Calculated properties

Mn2Fe3Al4 in P-3m1, No. 164, (10-10) slab, 14.1 Å film by DFT (PBEsol) => average nearest-neighbor distance 2.390 angstrom, film thickness (nucleus to nucleus) 12.99 angstrom, minimum nearest-neighbour distance 2.251 angstrom
SnGeSeTe in R3m, No. 160, (11-20) slab, 8.4 Å film by DFT (r2SCAN) => average nearest-neighbor distance 2.692 angstrom, film thickness (nucleus to nucleus) 6.329 angstrom, minimum nearest-neighbour distance 2.632 angstrom
NbMoRuC in P-6m2, No. 187, (11-20) slab, 6.0 Å film by DFT (r2SCAN) => average nearest-neighbor distance 2.182 angstrom, film thickness (nucleus to nucleus) 4.888 angstrom, minimum nearest-neighbour distance 2.033 angstrom
YRh2GaSi in P4/nmm, No. 129, (100) slab, 6.1 Å film by DFT (r2SCAN) => average nearest-neighbor distance 2.491 angstrom, film thickness (nucleus to nucleus) 4.208 angstrom, minimum nearest-neighbour distance 2.316 angstrom